First-principles data

With HSE06 hybrid DFT, we obtain for S_Si in Si (net charge +2 e) (remark: from a small supercell, whose images affect the defect strongly) an on-site IFC of S (isotropic) of 7.4 eV/Å². Calculations on a vanadium-substituted Se site in free-standing monolayer 2H-WSe2 with r²SCAN+rVV10 (remark: a lower bound, as the guest's own compounds aren't counted; not checked against measurements) yield a formation energy of the neutral defect, W-rich, relative to body-centred cubic V of 3.10 eV and a formation energy of the neutral defect, Se-rich, relative to body-centred cubic V of 3.91 eV. Calculations on NbBr4 → NbBr3 + Br (gas phase) with B2GP-PLYP-D3(BJ)//ωB97X-D3(BJ) (remark: not checked against measurements) yield a 0 K bond dissociation energy of 3.67 eV. Calculations on the reaction C2H5O* + H* → EtOH at a full inhibitor layer of ethanol (bound by EtOH + OH* → C2H5O* + H2O; 3.4 per nm²) on amorphous SiO2 with 4.1 OH per nm² (1.45 nm² cell) with r²SCAN+rVV10 (remark: this method missed its lab check on layers' densities and losses; a lower path may exist; one patch of a glass that a learned potential made; the products lie above the transition state; the slab has a lower form) yield a barrier height of 1.63 eV.